According to r2SCAN+rVV10, a free-standing (0001) film of 6 cation layers cut from wurtzite (P63mc) GaN (2×2 cell, with 2 × (F⁻ added on the positive face and H⁺ added on the negative face) per 35 Å² cell) (remark: not checked against measurements) has a mid-film polar off-centering as a proportion of bulk, measured along the bulk off-centering direction of 86 %, a magnitude of the in-plane cation–anion polar displacement at the film center of 0.000 Å and a u$_{cation}$ − u$_{anion}$ at the slab center, projected on the normal pointing to the positive face of 0.550 Å.